DFT results

crystal  space group  case  theory  result
VTaC2  R-3m  -  r²SCAN  N(E) within ~0.2 eV of E_F 0.464 states/eV per atom
ScAg2  P6/mmm  at 3 GPa  GGA-PBEsol  N(E) within ~0.2 eV of E_F 0.930 states/eV per atom; mean carrier speed at the Fermi energy 4.125 10⁵ m/s
L11 NiCu  R-3m  -  GGA-PBEsol  N(E) within ~0.2 eV of E_F 0.854 states/eV per atom; mean carrier speed at the Fermi energy 3.478 10⁵ m/s
InGa2N2As  Imm2  -  GGA-PBE  N(E) within ~0.2 eV of E_F 0.153 states/eV per atom
CuCd4As3  P-6m2  at 1 GPa  DFT-LDA  N(E) within ~0.2 eV of E_F 0.337 states/eV per atom
Au2CuInSn  P3m1  -3% biaxial strain in the (11-20) plane  GGA-PBE  N(E) within ~0.2 eV of E_F 0.319 states/eV per atom; strain energy 6.638 meV atom⁻¹; mean biaxial stress (tension positive) -2.158 GPa
ScGe2GaTe5  P3m1  on the lattice of ScGe2SbTe5  DFT-LDA  N(E) within ~0.2 eV of E_F 0.421 states/eV per atom
Cd3Zn3C2Te2  Cmm2  -  DFT-LDA  N(E) within ~0.2 eV of E_F 0.247 states/eV per atom